Calculated properties

[DFT (r2SCAN)] low-density amorphous structure of InGaZnO4 at 5.53 grams per cubic centimetre, In atom (bonded to 5 O at 2.00 to 2.61 Å), pristine, quenched model 3 (remark: such values missed their lab check, which had only other elements; a learned potential made the glass; the sign means little, as η is near 1): ¹¹⁵In quadrupolar coupling constant C_Q = 374 MHz, ηQ = 0.96